At the r2SCAN level, SnPdMg (space group P4/nmm) shows a net magnetic moment μ of 0.00 μ_B/atom. According to r2SCAN, Al3Zr4 (space group P6/mmm) has a net magnetic moment μ of 0.00 μ_B/atom. At the HSE06 level, HgSr2S3 (space group C2/m) shows a net magnetic moment μ of 0.00 μ_B/atom. According to HSE06, SrSb2O6 (space group C2/m) has a net magnetic moment μ of 0.00 μ_B/atom. At the r2SCAN+rVV10 level, Sr4LiB3N6 (space group Im-3m) shows a net magnetic moment μ of 0.00 μ_B/atom. According to r2SCAN, Rb4Ta3SbO12 (space group R-3m) has a net magnetic moment μ of 0.00 μ_B/atom. At the r2SCAN level, CdHg4Mg6 (space group Ibam) shows a net magnetic moment μ of 0.00 μ_B/atom. At the r2SCAN level, LaTlSe4 (space group P4/nbm) shows a net magnetic moment μ of 0.00 μ_B/atom. According to r2SCAN+rVV10, AlSiTe (space group R-3m) has a net magnetic moment μ of 0.00 μ_B/atom. According to r2SCAN, ScTaN2 (space group R3m) has a net magnetic moment μ of 0.00 μ_B/atom. According to r2SCAN, L12 Al3Ti has a net magnetic moment μ of 0.00 μ_B/atom. At the r2SCAN+rVV10 level, Rb2TeS2 (space group Imm2) shows a net magnetic moment μ of 0.00 μ_B/atom.